Calculated properties

* a single Zr adatom at a close-packed step of Mo(110): transition-state theory on RPBE with r2SCAN+rVV10's prefactor (remark: the same calculation in r2SCAN+rVV10 missed its lab check on barriers) rate per path of hopping along the step's foot (25 °C) 53000 s⁻¹, rate per path of hopping along the step's foot (100 °C) 1.8e+06 s⁻¹, rate per path of hopping along the step's foot (250 °C) 1e+08 s⁻¹, rate per path of hopping along the step's foot (400 °C) 9.7e+08 s⁻¹
* N on O's site near the interface of amorphous SiO2 on amorphous InGaZnO4, 0.8 Å into the amorphous InGaZnO4 from interface 1, at a site bonded to 1 Ga + 1 In + 1 Si: HSE06 (remark: one site in one model; a metastable level; the glass itself may hold the carrier; includes a wider rearrangement of the stack; not converged with the cell's size; an unsure charge correction; this method missed its lab check) transition level above valence band of amorphous InGaZnO4 (+5/0) 2.25 eV, transition level above valence band of amorphous InGaZnO4 (+4/+3) 1.99 eV, transition level below conduction band of amorphous InGaZnO4 (+4/+3) 0.63 eV, transition level above valence band of amorphous SiO2 (+4/+3) 2.37 eV, transition level below conduction band of amorphous SiO2 (+4/+3) 5.10 eV
* α-cristobalite SiO<sub>2</sub>(101) at a hydroxyl coverage of 4.9 nm⁻² (one OH per silanol Si), reaction O-H* + GaCl3 → O-GaCl2* + HCl (first ligand exchange), cell area 1.63 nm²: HSE06-D3(BJ)//r2SCAN+rVV10 with a ωB97M-V cluster correction (remark: r2SCAN+rVV10 missed its lab check on barriers) activation barrier (from the adsorbed state) 0.90 eV, transition-state energy (relative to the separated reactants) -0.44 eV, reverse barrier (from the adsorbed products) 0.51 eV
* transition state of the gas-phase abstraction Rh(Me-amd)(CO)2 + F → Rh(CH3NC(CH3)NCH2)(CO)2 + HF, doublet path; Me-amd: N,N'-dimethylacetamidinate: ωB97X-D3(BJ) C-H distance (breaking bond) 1.22 Å, C-H Mayer bond order (breaking bond) 0.70, F-H distance (forming bond) 1.41 Å, F-H Mayer bond order (forming bond) 0.26